{"compound": "amorphous SiO2 surface bearing 4.1 OH groups per nm²", "system": "reaction O-H* + Ta(NtBu)(NMe2)3 → O-Ta(NtBu)(NMe2)2* + HNMe2 (Ta(NtBu)(NMe2)3 = (tert-butylimido)tris(dimethylamido)tantalum), lateral cell area 1.45 nm², under 10 Pa of gas", "method": "transition-state theory on r2SCAN+rVV10", "remark": "not checked against measurements; one patch of a glass that a learned potential made; the slab has a lower form", "Arrhenius activation energy of desorption of the gaseous product (250 °C) [eV]": 0.66, "log10 of the prefactor of desorption of the gaseous product in s⁻¹ (250 °C)": 18.3, "log10 of the rate constant of desorption of the gaseous product in s⁻¹ (250 °C)": 11.9}